non-crystalline In–Ga–Zn oxide with [In]:[Ga]:[Zn] = 5:1:3, O atom (bonded to 3 In and 1 Zn; 2.67 Å from the defect) at an O vacancy holding two H (charge 0; as two H on metals; the missing O was bonded to 3 In and 1 Zn; nearest metals In at 1.9 Å, In at 2.5 Å, In at 2.5 Å, Zn at 2.6 Å and In at 3.6 Å)
functional: HSE06 on r²SCAN geometries
remark: such values missed their lab check; a learned potential made the glass
¹⁷O C_Q: -3.35 MHz

amorphous In-Ga-Zn oxide (In:Ga:Zn = 1:3:6), O atom (bonded to 4 Zn; 2.72 Å from the defect) at interstitial H (charge -1; as H on metal; nearest metals Zn at 1.6 Å, Zn at 1.7 Å, Zn at 2.7 Å, Zn at 3.0 Å and Zn at 3.0 Å)
functional: HSE06 on r²SCAN geometries
remark: such values missed their lab check; a learned potential made the glass; usually not the lowest form at this charge
¹⁷O C_Q: 2.09 MHz

amorphous InGaZnO4, O atom (bonded to 1 In, 1 Ga and 1 Zn at 1.80 to 2.18 Å), defect-free, quenched sample 2
functional: LAK on r²SCAN geometries
remark: such values missed their lab check; a learned potential made the glass
¹⁷O C_Q: 5.20 MHz

non-crystalline In–Ga–Zn oxide with [In]:[Ga]:[Zn] = 1:1:4, O atom (bonded to 2 In and 2 Zn; 2.73 Å from the defect) at an O vacancy holding one H (charge -1; as H on metal; the missing O was bonded to 1 In, 1 Ga and 1 Zn; nearest metals Ga at 2.0 Å, In at 2.1 Å, Zn at 2.4 Å, In at 3.2 Å and Zn at 3.5 Å)
functional: DFT-r2SCAN
remark: such values missed their lab check; a learned potential made the glass; it may ionize in a larger cell; metals trap two of the electrons, and in HSE06 such forms are almost never as stable as charge +1
¹⁷O C_Q: 3.60 MHz
EFG tensor asymmetry: 0.57

non-crystalline In–Ga–Zn oxide with [In]:[Ga]:[Zn] = 2:1:3, O atom (bonded to 2 In and 1 Ga; 2.68 Å from the defect) at interstitial H (charge -1; as a hydroxyl; nearest metals Zn at 2.4 Å, Zn at 2.6 Å, In at 2.7 Å, In at 2.7 Å and Zn at 2.8 Å)
functional: DFT-r2SCAN
remark: such values missed their lab check; a learned potential made the glass; it may ionize in a larger cell; metals trap two of the electrons, and in HSE06 such forms are almost never as stable as charge +1; includes a lasting rearrangement of the glass
¹⁷O C_Q: 4.50 MHz
EFG tensor asymmetry: 0.87

amorphous In-Ga-O with In:Ga = 2:1, O atom (bonded to 3 In and 1 Ga at 1.90 to 2.45 Å), defect-free, quenched sample 2
functional: r²SCAN with semicore states
remark: such values missed their lab check; a learned potential made the glass
¹⁷O C_Q: 1.63 MHz

amorphous In-Zn-O with In:Zn = 5:1, O atom (bonded to 4 In at 2.07 to 2.33 Å), defect-free, quenched sample 2
functional: LAK on r²SCAN geometries
remark: such values missed their lab check; a learned potential made the glass
¹⁷O C_Q: 2.79 MHz

amorphous In-Ga-Zn oxide (In:Ga:Zn = 2:1:2), O atom (bonded to 2 In and 2 Zn; 3.49 Å from the defect) at an O vacancy holding one H (charge +1; as H on metal; the missing O was bonded to 3 In and 1 Zn; nearest metals Zn at 1.8 Å, In at 2.2 Å, In at 2.4 Å, In at 2.6 Å and In at 3.2 Å)
functional: DFT-r2SCAN
remark: such values missed their lab check; a learned potential made the glass
¹⁷O C_Q: 3.71 MHz
EFG tensor asymmetry: 0.12

amorphous Ga-Zn-O with Ga:Zn = 2:1, O atom (bonded to 3 Ga; 2.92 Å from the defect) at interstitial H (charge -1; as a hydroxyl; nearest metals Ga at 2.4 Å, Ga at 2.4 Å, Ga at 2.5 Å, Ga at 2.5 Å and Ga at 2.6 Å)
functional: HSE06 on r²SCAN geometries
remark: such values missed their lab check; a learned potential made the glass; metals trap two of the electrons, and in HSE06 such forms are almost never as stable as charge +1
¹⁷O C_Q: 4.01 MHz

amorphous In-Zn-O with In:Zn = 1:3, O atom (bonded to 1 In and 3 Zn; 3.73 Å from the defect) at an O vacancy holding two H (charge 0; as two H on metals; the missing O was bonded to 3 In and 1 Zn; nearest metals In at 2.1 Å, Zn at 2.1 Å, In at 2.2 Å, In at 2.6 Å and Zn at 2.9 Å)
functional: DFT-r2SCAN
remark: such values missed their lab check; a learned potential made the glass
¹⁷O C_Q: -3.25 MHz
EFG tensor asymmetry: 0.62

amorphous In-Ga-Zn oxide (In:Ga:Zn = 1:1:2), O atom (bonded to 4 Zn at 1.86 to 2.18 Å), defect-free, quenched sample 6
functional: DFT-r2SCAN
remark: such values missed their lab check; a learned potential made the glass
¹⁷O C_Q: -1.88 MHz
EFG tensor asymmetry: 0.84

In2O3 with an amorphous structure, O atom (bonded to 4 In; 3.89 Å from the defect) at an O vacancy (charge +2; the missing O was bonded to 3 In; nearest metals In at 2.5 Å, In at 2.7 Å, In at 2.8 Å, In at 2.9 Å and In at 3.6 Å)
functional: HSE06 on r²SCAN geometries
remark: such values missed their lab check; a learned potential made the glass; the sign means little, as η is near 1
¹⁷O C_Q: -1.78 MHz

non-crystalline In–Ga–Zn oxide with [In]:[Ga]:[Zn] = 3:2:1, O atom (bonded to 1 In, 1 Ga and 1 Zn at 1.86 to 2.13 Å), defect-free, quenched sample 1
functional: HSE06 on r²SCAN geometries
remark: such values missed their lab check; a learned potential made the glass
¹⁷O C_Q: 5.24 MHz

amorphous In-Zn-O with In:Zn = 1:5, O atom (bonded to 1 In and 3 Zn; 2.82 Å from the defect) at an O vacancy holding one H (charge -1; as H on metal; the missing O was bonded to 4 Zn; nearest metals Zn at 1.8 Å, Zn at 1.9 Å, Zn at 2.4 Å, Zn at 2.6 Å and Zn at 3.2 Å)
functional: HSE06 on r²SCAN geometries
remark: such values missed their lab check; a learned potential made the glass; it may ionize in a larger cell; metals trap two of the electrons, and in HSE06 such forms are almost never as stable as charge +1
¹⁷O C_Q: -1.80 MHz

amorphous In-Ga oxide (In:Ga = 3:1), O atom (bonded to 2 In and 1 Ga; 3.81 Å from the defect) at an O vacancy (charge +2; the missing O was bonded to 2 In and 2 Ga; nearest metals In at 2.2 Å, Ga at 2.4 Å, In at 2.5 Å, Ga at 2.6 Å and Ga at 3.4 Å)
functional: LAK on r²SCAN geometries
remark: such values missed their lab check; a learned potential made the glass; includes a lasting rearrangement of the glass
¹⁷O C_Q: 4.09 MHz

non-crystalline In–Ga–Zn oxide with [In]:[Ga]:[Zn] = 10:1:1, O atom (of a hydroxyl; neighbours Ga at 1.95 Å (which has 4 O), In at 2.40 Å (6 O), In at 2.58 Å (6 O); H at 0.989 Å; 0.99 Å from the defect) at interstitial H (charge -1; as a hydroxyl; nearest metals Ga at 2.4 Å, In at 2.8 Å, In at 3.0 Å, In at 3.1 Å and In at 3.1 Å)
functional: DFT-r2SCAN
remark: such values missed their lab check; a learned potential made the glass; metals trap two of the electrons, and in HSE06 such forms are almost never as stable as charge +1; includes a lasting rearrangement of the glass
¹⁷O C_Q: 6.53 MHz
EFG tensor asymmetry: 0.72

amorphous In-Ga-Zn oxide (In:Ga:Zn = 1:2:1), O atom (neighbours Ga at 1.85 Å (which has 4 O), Ga at 1.99 Å (5 O), In at 2.24 Å (6 O), In at 2.47 Å (6 O); 2.54 Å from the defect) at an O vacancy (charge +2; the missing O was bonded to 1 In and 2 Ga; nearest metals Ga at 2.1 Å, In at 2.4 Å, Ga at 2.5 Å, Ga at 3.2 Å and Ga at 3.4 Å)
functional: LAK on r²SCAN geometries
remark: such values missed their lab check; a learned potential made the glass
¹⁷O C_Q: 3.64 MHz
EFG tensor asymmetry: 0.56

non-crystalline In–Ga–Zn oxide with [In]:[Ga]:[Zn] = 1:3:2, O atom (bonded to 1 In and 3 Zn; 3.20 Å from the defect) at an O vacancy holding one H (charge -1; as H on metal; the missing O was bonded to 1 Ga and 3 Zn; nearest metals Ga at 1.6 Å, Zn at 1.6 Å, Ga at 2.0 Å, Ga at 3.2 Å and Ga at 3.3 Å)
functional: LAK on r²SCAN geometries
remark: such values missed their lab check; a learned potential made the glass; it may ionize in a larger cell; metals trap two of the electrons, and in HSE06 such forms are almost never as stable as charge +1
¹⁷O C_Q: -1.67 MHz

non-crystalline In–Ga–Zn oxide with [In]:[Ga]:[Zn] = 2:2:1, O atom (bonded to 3 In and 1 Zn; 2.90 Å from the defect) at interstitial H (charge +1; as a hydroxyl; nearest metals Zn at 2.4 Å, In at 2.4 Å, Zn at 2.6 Å, Ga at 2.7 Å and Zn at 2.9 Å)
functional: DFT-r2SCAN
remark: such values missed their lab check; a learned potential made the glass
¹⁷O C_Q: -2.88 MHz
EFG tensor asymmetry: 0.28

non-crystalline In–Ga–Zn oxide with [In]:[Ga]:[Zn] = 2:1:1, O atom (neighbours Zn at 1.96 Å (which has 4 O), Zn at 2.23 Å (5 O), In at 2.24 Å (4 O), In at 2.28 Å (6 O); 2.89 Å from the defect) at an O vacancy holding one H (charge +1; as H on metal; the missing O was bonded to 2 In and 1 Ga; nearest metals In at 2.1 Å, In at 2.4 Å, Zn at 2.6 Å, Ga at 2.7 Å and Zn at 3.1 Å)
functional: HSE06 on r²SCAN geometries
remark: such values missed their lab check; a learned potential made the glass; the sign means little, as η is near 1
¹⁷O C_Q: 1.09 MHz
EFG tensor asymmetry: 0.92

non-crystalline In–Ga–Zn oxide with [In]:[Ga]:[Zn] = 5:1:6, O atom (bonded to 1 In and 3 Zn; 3.35 Å from the defect) at interstitial H (charge +1; as a hydroxyl; nearest metals Zn at 2.4 Å, Zn at 2.4 Å, In at 2.5 Å, Zn at 2.8 Å and In at 2.9 Å)
functional: HSE06 on r²SCAN geometries
remark: such values missed their lab check; a learned potential made the glass
¹⁷O C_Q: 3.61 MHz

amorphous In-Zn-O with In:Zn = 1:1, O atom (bonded to 4 In; 3.24 Å from the defect) at interstitial H (charge +1; as a hydroxyl; nearest metals Zn at 2.5 Å, Zn at 2.5 Å, In at 2.8 Å, In at 2.9 Å and In at 3.1 Å)
functional: DFT-r2SCAN
remark: such values missed their lab check; a learned potential made the glass
¹⁷O C_Q: -1.65 MHz
EFG tensor asymmetry: 0.29

non-crystalline In–Ga–Zn oxide with [In]:[Ga]:[Zn] = 3:1:2, O atom (bonded to 3 In; 2.68 Å from the defect) at interstitial H (charge -1; as H on metal; nearest metals Ga at 1.6 Å, In at 2.2 Å, Zn at 3.2 Å, Zn at 3.3 Å and Zn at 3.3 Å)
functional: LAK on r²SCAN geometries
remark: such values missed their lab check; a learned potential made the glass; usually not the lowest form at this charge
¹⁷O C_Q: 4.85 MHz

amorphous Ga-Zn-O with Ga:Zn = 1:1, O atom (bonded to 2 Ga and 1 Zn; 3.84 Å from the defect) at interstitial H (charge +1; as a hydroxyl; nearest metals Ga at 2.4 Å, Ga at 2.5 Å, Ga at 2.5 Å, Zn at 2.6 Å and Zn at 2.7 Å)
functional: DFT-r2SCAN
remark: such values missed their lab check; a learned potential made the glass
¹⁷O C_Q: -3.39 MHz
EFG tensor asymmetry: 0.73